Simulation summary

Crystal  Symmetry  Case  Theory  Result
ZnVAlO4  I41/amd  chemically disordered alloy  r²SCAN+U  mean nearest-neighbor V–O bond distance 2.02 Å; mean nearest-neighbor Al–O bond distance 1.92 Å
Ni5Pt2  C2/m  (001) slab, outermost layer Ni, subsurface Ni and Pt  r2SCAN  work function Φ 4.40 eV